Computed values

Task: estimate the DFT-r2SCAN result for substitutional O on the N site (ON) in InGaNSb (Pmn2₁) (1 in every 8 substituted).
Answer: unit cell dimension a 3.895 angstrom, unit-cell parameter b 6.820 angstrom, lattice parameter c 6.444 angstrom, d_avg (doped site to nearest atom) 1.927 angstrom and relative variation of the volume per atom 0.889 %

Task: estimate the r2SCAN+D3(BJ) result for Se substituting for Br in TiOBr (Pmmn) (1 in 8) (remark: doubtful: the cells may differ in a second way, such as a distortion that only some of them made, so their differences needn't come from the stated change).
Answer: unit cell dimension a 3.373 angstrom, unit-cell parameter b 3.894 angstrom, lattice parameter c 8.249 angstrom, average distance from the impurity site to the 2 nearest atoms 2.440 angstrom and relative variation of the volume per atom 0.538 %

Measurements on InTe (I4/mcm) find a = 8.44, c = 7.13 Å (TlSe type).
Task: estimate the DFT-PBEsol result for indium(II) telluride (I4/mcm).
Answer: unit cell dimension a 8.305 angstrom and lattice parameter c 7.079 angstrom

Q: What does DFT-r2SCAN give for Zr₂NiSi₃ (Fmmm)?
A: The unit cell dimension a is 7.399 angstrom, the unit-cell parameter b is 7.700 angstrom and the lattice parameter c is 13.34 angstrom.

Q: What does DFT-r2SCAN give for ordered Ga₀.₂₅Al₀.₇₅Sb (Cc)?
A: The unit cell dimension a is 8.727 angstrom, the unit-cell parameter b is 17.44 angstrom and the lattice parameter c is 7.551 angstrom.

Q: What does DFT-r2SCAN give for substitutional Al on the Ni site (AlNi) (6-fold site) in ScNi₅ (P6/mmm) (x_Al = 6.67%)?
A: The unit cell dimension a is 4.738 angstrom, the lattice parameter c is 3.919 angstrom, the average distance from the impurity site to the 6 nearest atoms is 2.422 angstrom and the relative variation of the volume per atom is 1.526 %.

Q: What does DFT-r2SCAN give for substitutional Ge on the Al site (GeAl) in TiCuAl₄ (I4/mmm) (x_Ge = 25%)?
A: The unit cell dimension a is 6.250 angstrom, the lattice parameter c is 5.539 angstrom, the average distance from the impurity site to the 6 nearest atoms is 2.645 angstrom and the relative variation of the volume per atom is -2.503 %.

Task: estimate the DFT-r2SCAN result for InHf₂Zr₃N₄ (C2/m) (remark: doubtful).
Answer: unit cell dimension a 13.89 angstrom and avg. distance from Hf to its 3 NNs 2.214 angstrom

Task: estimate the DFT-r2SCAN result for Mg₂ZrSnO₆ (R3).
Answer: unit cell dimension a 5.260 angstrom and lattice parameter c 14.18 angstrom

Task: estimate the DFT-r2SCAN result for Sb₃Te₂ (R3̄m).
Answer: unit cell dimension a 4.225 angstrom and lattice parameter c 31.42 angstrom

Task: estimate the DFT-PBEsol result for substitutional Si on the As site (SiAs) in InAsS (P2₁/m) (1 in every 8 substituted).
Answer: unit cell dimension a 3.986 angstrom, unit-cell parameter b 3.800 angstrom, lattice parameter c 8.419 angstrom, average distance from the impurity site to the 3 nearest atoms 2.512 angstrom and relative variation of the volume per atom 0.055 %

Q: What does r2SCAN+rVV10 give for ordered Sn₀.₂₅Ge₀.₇₅Se₀.₈₇₅Te₀.₁₂₅ (Pm)?
A: The unit cell dimension a is 9.154 angstrom, the unit-cell parameter b is 3.921 angstrom and the lattice parameter c is 11.26 angstrom.

Q: What does DFT-r2SCAN give for substitutional Cu on the Zn site (CuZn) in Ag₂ZnSiO₄ (Pc) (1 in every 4 substituted)?
A: The unit cell dimension a is 5.535 angstrom, the unit-cell parameter b is 5.452 angstrom, the lattice parameter c is 8.687 angstrom, the average distance from the impurity site to the 4 nearest atoms is 1.970 angstrom and the relative variation of the volume per atom is -0.339 %.

Q: What does DFT-r2SCAN give for Ag₄Cu₃ (C2/m)?
A: The unit cell dimension a is 9.528 angstrom, the unit-cell parameter b is 2.871 angstrom, the lattice parameter c is 7.591 angstrom, the mass density is 9.952 g/cm3, the mean distance to the closest neighbouring atom is 2.594 angstrom and the interaxial angle β in the conventional cell is 91.01 deg.

In the lab, NiTe (NiAs type, P63/mmc) shows a density of 8.37 g/cm³ (X-ray density, X-ray powder diffraction).
Task: estimate the DFT-r2SCAN result for nickel monotelluride (I4/m).
Answer: unit cell dimension a 9.196 angstrom, lattice parameter c 3.783 angstrom, mass density 7.735 g/cm3, mean distance to the closest neighbouring atom 2.546 angstrom and smallest interatomic separation 2.546 angstrom

Q: What does DFT-r2SCAN give for substitutional Al on the Hg site (AlHg) (site 2 of 2) in Cd₃Hg₂ZnSe₆ (Pm) (1 in every 4 substituted)?
A: The unit cell dimension a is 7.402 angstrom, the unit-cell parameter b is 4.293 angstrom, the lattice parameter c is 10.49 angstrom, the average distance from the impurity site to the 4 nearest atoms is 2.438 angstrom and the relative variation of the volume per atom is -0.642 %.

Task: estimate the DFT-r2SCAN result for Te substituting for Sb in Al6As5Sb (R3) (1 in 4).
Answer: unit cell dimension a 7.064 angstrom, lattice parameter c 19.93 angstrom, average distance from the impurity site to the 4 nearest atoms 2.707 angstrom and relative variation of the volume per atom 0.132 %

Q: What does DFT-r2SCAN give for Sc₄Zr₅ (I4/mmm)?
A: The unit cell dimension a is 9.697 angstrom and the lattice parameter c is 4.561 angstrom.

Q: What does DFT-r2SCAN give for Zr substituting for In in CsCl-type RhIn (Pm-3m) (6.25% Zr)?
A: The unit cell dimension a is 3.208 angstrom, the average distance from the impurity site to the 8 nearest atoms is 2.775 angstrom and the relative variation of the volume per atom is 0.356 %.

Task: estimate the DFT-r2SCAN result for P substituting for Sb (next to 4 In) in In3AlAs2Sb2 (Pmm2) (1 in 8).
Answer: unit cell dimension a 4.362 angstrom, unit-cell parameter b 4.389 angstrom, lattice parameter c 12.37 angstrom, average distance from the impurity site to the 4 nearest atoms 2.583 angstrom and relative variation of the volume per atom -1.972 %

Task: estimate the DFT-r2SCAN result for substitutional S on the Te site (STe) in TlSe-type In₀.₅Ga₀.₅Te (I4/mcm) (x_S = 25%).
Answer: unit cell dimension a 8.451 angstrom, lattice parameter c 6.584 angstrom, average distance from the impurity site to the 2 nearest atoms 2.292 angstrom and relative variation of the volume per atom -4.971 %

Q: What does DFT-r2SCAN give for substitutional Hf on the Ta site (HfTa) in TaWCr₂ (P4/mmm) (x_Hf = 12.5%)?
A: The unit cell dimension a is 4.312 angstrom, the lattice parameter c is 3.049 angstrom, the average distance from the impurity site to the 8 nearest atoms is 2.667 angstrom and the relative variation of the volume per atom is 0.483 %.

Q: What does DFT-r2SCAN give for substitutional Zr on the Ca site (ZrCa) in BaCaMg (C2/m) (1 in every 12 substituted)?
A: The unit cell dimension a is 12.19 angstrom, the unit-cell parameter b is 7.066 angstrom, the lattice parameter c is 7.381 angstrom, the average distance from the impurity site to the 12 nearest atoms is 3.701 angstrom and the relative variation of the volume per atom is -2.382 %.

Q: What does DFT-r2SCAN give for substitutional Hg on the Al site (HgAl) in AgAlSnTe₄ (I4̄) (1 in every 5 substituted)?
A: The unit cell dimension a is 6.276 angstrom, the lattice parameter c is 12.03 angstrom, the average distance from the impurity site to the 4 nearest atoms is 2.839 angstrom and the relative variation of the volume per atom is -0.418 %.